DFT results

r²SCAN gives the (100) face of tetragonal BaLa2PdO5 (P4/mbm) (La-terminated, with 2 O beneath) a surface energy γ of 1.37 J/m^2. r²SCAN gives the (10-11) face of hexagonal NiTa3S6 (P6_322) (S-terminated, with S, Ta, S, S, Ta, S, S, Ta, S and Ni beneath and, on the other side, Ta-terminated, with S, S, Ta, S and Ni beneath) an average surface energy of 1.38 J/m^2 and an isotropic part of the mean tensile surface stress of 0.7 N/m. r²SCAN with HSE06 band edges gives antisite erbium on the neodymium sublattice (ErNd) in monoclinic NdEr3S6 (P2_1/m) (in the growth that favours it most) an E_form at the VBM (q = +2) of 0.20 eV, an E_form at the VBM (q = +1) of 0.58 eV and an E_form at the VBM (q = 0) of 0.27 eV. r²SCAN with HSE06 band edges predicts that a nickel substitutional on magnesium (NiMg) in akimotoite (magnesium metasilicate) (R-3) has an unpaired electron count at charge +2 of 0.00, an unpaired electron count at charge +1 of 1, an unpaired electron count at charge 0 of 2, an unpaired electron count at charge -1 of 1 and an unpaired electron count at charge -2 of 0.00. r²SCAN+rVV10 predicts that the (10-1) face of monoclinic C3H4KN7O (P2_1) (terminated by half a layer of H, with CN2 beneath) has a vertical relaxation of surface hydrogen (negative towards the centre of the slab) of -0.03 angstrom. r²SCAN gives Pd in dilute solid solution in tetragonal distrontium rhodate (I4_1/acd) (remark: it replaces Rh; with a chemical potential of -1.2 eV for the replaced atom) a heat of solution ΔH_sol from the pure element of -0.03 eV. r²SCAN gives the (010) face of orthorhombic GaAlO3 (Pna2_1) (terminated by half a layer of O, with half a layer of O, Al, Ga2AlO3, O, O, Ga2AlO3, Al and 2 O beneath, from the bulk band edges) an electron affinity (EA) of 3.98 eV. r²SCAN predicts that the (10-10) surface of LaScCu2Si2 (P-3m1) (ending in half a plane of LaSc over CuSi) has a surface energy γ of 1.88 J/m^2. r²SCAN predicts that the aluminum-nitrogen pair (AlSn–NO) in rutile tin dioxide (P4_2/mnm) (remark: Al_Sn–N_O(+3) has rearranged away from the named sites) has a metastable (3+/2+) charge transition level above the VBM of 1.13 eV. HSE06 predicts that a selenium substitutional on arsenic (SeAs) in cubic sodium thioarsenite (P2_13) has a (+/-) charge transition level above the VBM of 1.66 eV and a (+/-) charge transition level below the CBM of 1.78 eV. r²SCAN+rVV10 predicts that tetragonal BaCoGe (P4/nmm) has a formation energy per atom of -0.36 eV atom⁻¹. HSE06 gives the (10-12) surface of SrZnNiF6 (P-31c) (ending in 2 F over 2 F and ZnNi, from the bulk band edges) an electron affinity (EA) of 2.04 eV.